Calculated properties

| crystal | symmetry | case | theory | ΔH_f (E_F = E_VBM + E_g/2) [eV] |
|---|---|---|---|---|
| tetragonal scheelite BiVO4 | I41/a | Pb on Bi's site, in the growth that favours it most | r2SCAN with HSE06 band edges | 0.41 |
| Sr₆YAl(BO₃)₆ | R3̄ | vacant B site, optimal growth conditions for forming the defect | r2SCAN with HSE06 band edges | 2.01 |
| orthorhombic aluminum molybdate | - | N at the O position, 8d site (0.02, 0.18, 0.42), growth conditions most favorable to the defect | r2SCAN with HSE06 band edges | 3.69 |
| Ti₂Rh₂SbAs | Pm | Te at the As position, Wyckoff position 1b at (0.62, 0.5, 0.37), most favourable chemical potential limit for the defect | r2SCAN with HSE06 band edges | 0.01 |